When the aqueous [RuF(OH)2(H2O)3]⁺/[RuF(OH)2(H2O)3] redox couple is calculated with PBE0-D3(BJ)/SMD//B3LYP-D4 with no outer waters and a literature proton hydration energy (remark: the same calculation in ωB97M-V/SMD missed its lab check; the method's mean absolute error on like measurements is 0.38 V), the E° vs SHE is 0.52 V.
We ran LAK on r2SCAN geometries on an In atom (neighbours O at 2.17, 2.18, 2.20, 2.20, 2.20 and 2.26 Å; nearest metal Zn at 3.16 Å; 5.67 Å from the defect) at an O vacancy holding one H (charge 0; as H on metal; the missing O was bonded to 2 In and 1 Zn; nearest metals Zn at 1.8 Å, In at 2.1 Å, In at 2.3 Å, In at 3.4 Å and Zn at 3.4 Å) in amorphous phase of In-Ga-Zn-O with 2:1:3 cation stoichiometry (remark: a learned potential made the glass; it may ionize in a larger cell; this form is never the stable one in HSE06) and found that its site-projected s spin magnetisation (PAW sphere) is 0.003 electrons, its p component of the local spin magnetization in the PAW sphere is 0.002 electrons and its d-projected spin population within the atomic PAW sphere is 0.001 electrons.
When pivalic acid adsorbed on pristine Mo(110) (1.12 nm² surface unit cell) is calculated with r2SCAN+rVV10, the E_ads of the molecule (negative = bound) is -2.17 eV.
When a C atom (in C13H17HfO; bonded to 3 H and C; 6.1 Å above the adsorbate-free surface's top heavy atom) of the adsorbed product of the step Si-H* + Hf(MeCp)2Me(OMe) → Si-Hf(MeCp)2(OMe)* + CH4 on Si(100)-(2×1):H with H–Si–Si–H dimers (areal coverage of 0.85 per square nanometer) is calculated with PBEsol ΔSCF on r2SCAN+rVV10 geometries (remark: not checked against measurements; the product may have lower forms), the core-level C 1s binding-energy shift (relative to C bonded to 3 H and C in gaseous Hf(MeCp)2Me(OMe)) is 0.19 eV.
When the gas-phase abstraction MoHCp(CO)3 + H → MoCp(CO)3 + H2 is calculated with PBE0-D3(BJ)//ωB97X-D3(BJ) (remark: the same calculation in ωB97M-V missed its lab check on transition metals' reaction enthalpies), the enthalpy change from reactants to products at 298 K is -137.1 kJ mol⁻¹.
We ran B2GP-PLYP-D3(BJ)//ωB97X-D3(BJ) on the gas-phase dissociative electron attachment e⁻ + InMe2I → InMe2 + I⁻ (remark: not checked against measurements) and found that its thermochemical onset at 0 K is 0.32 eV.
When H/Pd(111) with 7.6 H atoms nm⁻² adsorbed on the originally clean surface (surface unit cell of 0.79 nm²) is calculated with r2SCAN+rVV10 (remark: its electronic state is in doubt; r2SCAN+rVV10's magnetism here may be an artefact), the average net charge from Bader analysis per added H atom in the fcc hollow position, coordinated by 3 Pd is -0.10 e and the mean H–Pd bond distance for H adsorbed in an fcc hollow and coordinated to 3 Pd is 1.793 Å.
We ran ωB97M(2)//PBE0-D3(BJ) on the gas-phase reaction SnMe3(OiPr) → SnMe2(OiPr) + Me and found that its DH_298 (bond dissociation enthalpy) is 292.7 kJ mol⁻¹.
We ran r2SCAN+rVV10 on one NO molecule in hydrogenated amorphous silicon carbonitride (SiCN:H) with 21% H (modelled as Si46N32C26H28) (at one cell's bottleneck, in a ring of 11 Si, 7 C and 4 N atoms, centred 1.89 Å from the nearest atom of the undisturbed glass, closest contact O to H 2.05 Å, at the transition state) (remark: the glass is a bond-switching model; the search can miss sites where the gas takes an electron or reacts; for the intact gas, which may also react with the glass) and found that its q_Bader(molecule) is -0.12 e, its molecular spin moment ratio μ_mol/μ_free is 0.95, its separation of the bonded atoms in the molecule is 1.173 Å, its max. atomic displ. (host atoms) is 0.55 Å and its ΔE_strain of the amorphous host is 0.24 eV.
When the etch step (*Ge)SiCl3 → *GeCl + SiCl2(g) (SiCl2 leaving; once the site has reacted with 2 Cl2) on (100) surface of Si0.5Ge0.5 in the 2×1 reconstruction with one Cl at each end of every dimer (at the Si that starts bonded to Cl at 2.07, Cl at 2.07, Cl at 2.08, Cl at 2.69 and Ge at 2.55 Å, whose 2.07 Å bond breaks, whose 2.55 Å bond breaks, 1.22 nm² cell) is calculated with r2SCAN+rVV10 (remark: includes the strain of a crowded layer; its k-points omit Γ, so the gap may be too wide; one random arrangement of the alloy), the energy of the highest occupied state of the initial slab, referenced to vacuum is -6.47 eV and the lowest unoccupied orbital energy of the initial slab on the absolute vacuum scale is -4.92 eV.
When the reaction O-AlMe2* + O3 → O-AlMe(OOOMe)* (oxidant's insertion; following O-H* + AlMe3 → O-AlMe2* + CH4; the grafted Al is bonded to one O and one OH of the surface) on hydroxylated α-Al2O3(0001), with 15.3 bridging OH per nm² (1.37 nm² cell) is calculated with HSE06-D3(BJ)//r2SCAN+rVV10 (remark: not checked against measurements; a barrierless path may exist; a lower path may exist; a spin crossing wasn't calculated; its electronic state is in doubt; one determinant describes ozone poorly; the surface has already gained unpaired spins), the activation energy from the adsorbed state is 0.31 eV and the overall activation energy, largest rise from any state to a later one is 0.31 eV.
When an In atom (bonded to 5 O; 3.49 Å from the defect) at interstitial H (charge -1; as H on metal; nearest metals Zn at 1.7 Å, Zn at 1.7 Å, Ga at 2.8 Å, Zn at 3.4 Å and Ga at 3.5 Å) in amorphous-phase InGaZnO4 is calculated with DFT-r2SCAN (remark: not checked against measurements; a learned potential made the glass; usually not the lowest form at this charge; includes a lasting rearrangement of the glass; without the cell's charged background, about 0.2 eV higher per unit of positive charge; with the core hole its sign may differ), the initial-state In 1s binding energy relative to the average for indium in the defect-free film is -0.30 eV and the In 1s binding energy shift in the initial-state approximation, relative to the same atom without the defect is 0.05 eV.
We ran DFT-HSE06 on Tc on the Ga site in monoclinic Ga2O3 (Ga site in a shell of 4 O, mean radius 1.84 Å, charge states +3 and +2 with net moments of 1 μB and 2 μB respectively, the +2 state being metastable) (remark: such energies were too low in their lab check) and found that its classical (Franck-Condon) emission energy for radiative electron capture at charge +3 is 2.04 eV.
We ran r2SCAN-D4//ωB97X-D3(BJ) on an intermediate of the gas-phase ligand exchange RhCp(CO)2 + AlCl3 → RhCl(CO)2 + AlCpCl2 (singlet, both breaking and forming bonds present) (remark: not checked against measurements) and found that its 298 K enthalpy referenced to the isolated reactants is -27.7 kJ mol⁻¹.
When the etch step (*O)3Si(CF3) + HF(g) → (*O)3SiF + CHF3(g) (HF replacing CF3) on α-cristobalite SiO2(101) surface with 4.9 single silanols/nm² (1.63 nm² supercell) is calculated with HSE06-D3(BJ)//r2SCAN+rVV10 (remark: not checked against measurements), the adsorption energy ΔE_ads of the unreacted species (more negative = more strongly bound) is -0.66 eV, the E(separated products) − E(separated reactants) is -1.80 eV, the reaction energy ΔE_r (free reactants to adsorbed products, desorption excluded) is -2.03 eV and the desorption energy of the gas-phase product is 0.22 eV.
We ran DFT (LDA) on monoclinic (P21/c) ZrO2 with In on 6.25% of the cation sites and Nb on 6.25% of the cation sites (stress-free, one quasi-random Zr28In2Nb2O64 cell) and found that its orientationally averaged static dielectric constant, clamped cell is 20.2, its smallest principal component of the clamped static dielectric tensor is 16.3, its intermediate principal low-frequency dielectric constant at constant strain, ionic plus electronic is 21.3 and its maximum principal value of the clamped static dielectric tensor (constant strain) is 23.1.